Relaxed structures from a DFT study of interstitial H in ZnTe (F-43m)

They can include metastable forms, forms that only their symmetry keeps from distorting, and reference structures, such as a clean host or a free molecule. Many lattices were held, and may come from another functional. Learned potentials proposed many of the starting structures, and made any amorphous part.

A supercell with the defect (1 H, 32 Te and 32 Zn atoms, charge -1), relaxed in r2SCAN:
65
Lattice="0 0 12.2279 0 12.2279 0 -12.2279 0 0" pbc="T T T"
Zn -0.011 6.104 0.01
Zn -12.206 12.193 0.002
Zn -5.734 5.689 0.425
H -4.715 4.672 1.442
Te -10.718 1.492 1.548
Te -4.534 1.464 1.461
Te -1.549 4.587 1.527
Te -10.714 7.663 1.517
Te -7.673 10.705 1.535
Te -1.527 10.701 1.534
Te -7.861 4.558 1.556
Te -4.532 7.727 1.596
Zn -5.569 3.649 2.465
Zn -0.01 3.076 3.038
Zn -9.117 0.063 3.133
Zn -9.254 6.147 3.1
Zn -3.01 6.182 3.111
Zn -12.207 9.203 3.055
Zn -6.13 9.219 3.066
Zn -3.063 12.222 3.074
Te -7.541 1.612 4.502
Te -1.525 1.527 4.587
Te -10.718 4.566 4.622
Te -7.652 7.649 4.586
Te -1.461 7.681 4.629
Te -10.681 10.712 4.595
Te -4.6 10.718 4.615
Te -4.534 4.653 4.65
Zn -6.214 0.034 6.08
Zn -9.117 2.981 6.051
Zn -3.064 3.04 6.12
Zn -12.206 6.112 6.149
Zn -6.145 6.125 6.137
Zn -9.179 9.175 6.131
Zn -3.066 9.181 6.112
Zn -12.227 12.225 6.117
Te -10.681 1.519 7.63
Te -4.6 1.499 7.624
Te -7.673 4.579 7.637
Te -1.527 4.579 7.641
Te -4.6 7.66 7.646
Te -10.668 7.627 7.681
Te -7.638 10.677 7.665
Te -1.523 10.691 7.651
Zn -6.13 3.048 9.123
Zn -12.207 3.059 9.139
Zn -3.06 6.13 9.141
Zn -3.066 0.002 9.161
Zn -9.095 6.164 9.243
Zn -6.179 9.115 9.227
Zn -12.219 9.167 9.175
Zn -9.179 12.211 9.167
Te -4.532 4.518 10.615
Te -7.652 1.528 10.692
Te -1.461 1.485 10.661
Te -10.714 4.597 10.679
Te -1.535 7.64 10.702
Te -10.668 10.661 10.715
Te -4.6 10.696 10.682
Te -7.501 7.517 10.825
Zn -9.254 3.014 12.194
Zn -3.01 3.003 12.16
Zn -9.095 9.099 12.178
Zn -3.06 9.201 12.212
Zn -6.145 12.204 12.216

A supercell with the defect (1 H, 32 Te and 32 Zn atoms, charge -1), relaxed in HSE06:
65
Lattice="0 0 12.2279 0 12.2279 0 -12.2279 0 0" pbc="T T T"
Zn -0.012 6.102 0.012
Zn -12.206 12.192 0.002
Zn -5.743 5.689 0.425
H -4.701 4.665 1.449
Te -10.718 1.493 1.547
Te -4.537 1.458 1.461
Te -1.554 4.587 1.527
Te -10.714 7.663 1.516
Te -7.676 10.704 1.533
Te -1.528 10.701 1.534
Te -7.866 4.559 1.555
Te -4.536 7.726 1.594
Zn -5.585 3.635 2.479
Zn -0.008 3.078 3.036
Zn -9.11 0.069 3.13
Zn -9.252 6.151 3.104
Zn -3.017 6.176 3.109
Zn -12.205 9.205 3.056
Zn -6.131 9.218 3.066
Zn -3.063 12.221 3.077
Te -7.527 1.628 4.486
Te -1.523 1.529 4.585
Te -10.718 4.567 4.621
Te -7.652 7.652 4.588
Te -1.463 7.681 4.626
Te -10.676 10.717 4.593
Te -4.601 10.718 4.615
Te -4.537 4.653 4.656
Zn -9.11 2.984 6.045
Zn -6.215 0.041 6.073
Zn -3.063 3.037 6.121
Zn -12.206 6.112 6.15
Zn -6.146 6.127 6.142
Zn -9.179 9.177 6.133
Zn -3.064 9.181 6.112
Zn -12.224 12.226 6.115
Te -10.676 1.521 7.625
Te -4.601 1.499 7.624
Te -7.676 4.581 7.638
Te -1.528 4.58 7.641
Te -4.598 7.662 7.647
Te -1.521 10.693 7.649
Te -10.667 7.627 7.682
Te -7.635 10.68 7.662
Zn -6.131 3.048 9.124
Zn -12.205 3.058 9.137
Zn -3.061 6.13 9.144
Zn -3.064 0.002 9.161
Zn -9.093 6.163 9.248
Zn -6.177 9.113 9.229
Zn -12.217 9.166 9.176
Zn -9.179 12.209 9.165
Te -4.536 4.52 10.616
Te -7.652 1.525 10.689
Te -1.463 1.488 10.661
Te -10.714 4.598 10.679
Te -1.534 7.64 10.702
Te -10.667 10.66 10.715
Te -4.598 10.695 10.68
Te -7.493 7.511 10.831
Zn -9.252 3.01 12.19
Zn -3.018 3.005 12.165
Zn -9.093 9.094 12.178
Zn -3.061 9.198 12.212
Zn -6.146 12.2 12.214

A supercell with the defect (1 H, 32 Te and 32 Zn atoms, charge -1), relaxed in PBEsol:
65
Lattice="0 0 12.2279 0 12.2279 0 -12.2279 0 0" pbc="T T T"
Zn -0.013 6.103 0.011
Zn -12.207 12.192 0.004
Zn -5.764 5.711 0.403
H -4.7 4.695 1.419
Te -10.717 1.491 1.549
Te -4.534 1.468 1.458
Te -1.556 4.587 1.526
Te -10.713 7.661 1.518
Te -7.673 10.705 1.536
Te -1.527 10.701 1.537
Te -7.859 4.552 1.562
Te -4.532 7.723 1.597
Zn -5.557 3.665 2.449
Zn -0.01 3.079 3.035
Zn -9.12 0.061 3.135
Zn -9.254 6.147 3.103
Zn -3.012 6.181 3.11
Zn -12.206 9.204 3.058
Zn -6.127 9.22 3.066
Zn -3.064 12.226 3.074
Te -7.542 1.62 4.494
Te -1.522 1.527 4.587
Te -10.717 4.565 4.623
Te -4.534 4.656 4.646
Te -7.652 7.652 4.587
Te -1.462 7.681 4.629
Te -10.679 10.71 4.598
Te -4.603 10.722 4.616
Zn -6.223 0.036 6.077
Zn -9.12 2.979 6.053
Zn -3.064 3.04 6.116
Zn -12.207 6.11 6.15
Zn -6.145 6.129 6.138
Zn -9.178 9.173 6.136
Zn -3.066 9.184 6.11
Zn 0 12.223 6.118
Te -10.68 1.516 7.631
Te -4.603 1.498 7.619
Te -7.673 4.578 7.636
Te -1.527 4.577 7.641
Te -4.598 7.66 7.646
Te -10.667 7.623 7.685
Te -7.635 10.673 7.669
Te -1.522 10.689 7.653
Zn -6.127 3.048 9.122
Zn -12.206 3.056 9.138
Zn -3.061 6.126 9.141
Zn -3.066 0.004 9.158
Zn -9.093 6.159 9.246
Zn -6.174 9.111 9.23
Zn -12.217 9.164 9.178
Zn -9.178 12.206 9.169
Te -4.532 4.517 10.619
Te -7.652 1.527 10.69
Te -1.462 1.485 10.661
Te -10.713 4.596 10.681
Te -1.536 7.639 10.703
Te -10.667 10.657 10.719
Te -4.598 10.696 10.682
Te -7.491 7.506 10.836
Zn -9.254 3.011 12.195
Zn -3.012 3.004 12.161
Zn -9.093 9.096 12.182
Zn -3.061 9.201 12.215
Zn -6.145 12.204 12.213

A supercell with the defect (1 H, 32 Te and 32 Zn atoms, charge -1), relaxed in RPBE:
65
Lattice="0 0 12.2279 0 12.2279 0 -12.2279 0 0" pbc="T T T"
Zn -0.023 6.098 0.016
Zn -12.204 12.18 0.004
Zn -5.768 5.698 0.416
H -4.724 4.671 1.443
Te -4.539 1.453 1.461
Te -1.569 4.586 1.528
Te -10.718 7.665 1.51
Te -7.685 10.705 1.535
Te -1.533 10.699 1.536
Te -10.722 1.486 1.553
Te -7.887 4.552 1.562
Te -4.537 7.729 1.595
Zn -5.598 3.629 2.485
Zn -0.013 3.084 3.03
Zn -9.098 0.086 3.139
Zn -9.271 6.156 3.11
Zn -3.018 6.187 3.119
Zn -12.197 9.217 3.054
Zn -6.131 9.226 3.064
Zn -3.065 12.222 3.081
Te -7.485 1.661 4.453
Te -1.52 1.528 4.586
Te -10.722 4.561 4.628
Te -7.651 7.651 4.583
Te -1.448 7.684 4.63
Te -10.663 10.725 4.594
Te -4.603 10.72 4.62
Te -4.539 4.653 4.661
Zn -9.098 2.975 6.028
Zn -6.226 0.046 6.068
Zn -3.065 3.033 6.12
Zn -6.153 6.128 6.144
Zn -9.176 9.174 6.132
Zn -3.06 9.181 6.108
Zn -12.224 12.226 6.116
Zn -12.204 6.11 6.162
Te -10.663 1.52 7.617
Te -4.603 1.493 7.622
Te -7.685 4.579 7.637
Te -1.533 4.578 7.642
Te -4.6 7.665 7.643
Te -10.656 7.624 7.692
Te -7.631 10.677 7.665
Te -1.518 10.691 7.651
Zn -12.197 3.06 9.125
Zn -6.131 3.05 9.116
Zn -3.065 6.134 9.142
Zn -3.06 0.006 9.161
Zn -6.178 9.107 9.234
Zn -12.215 9.165 9.176
Zn -9.176 12.21 9.168
Zn -9.08 6.169 9.263
Te -4.537 4.519 10.613
Te -7.651 1.531 10.691
Te -1.448 1.484 10.658
Te -10.718 4.604 10.677
Te -1.536 7.64 10.701
Te -10.656 10.65 10.718
Te -4.6 10.699 10.677
Te -7.455 7.481 10.861
Zn -9.271 3.004 12.186
Zn -3.018 2.995 12.154
Zn -9.08 9.079 12.173
Zn -3.065 9.2 12.208
Zn -6.153 12.197 12.214
